compound; symmetry; theory; volume [Å³ per atom]
B6Ge; R-3m, no. 166; PET-OMat-S (machine-learned potential); 10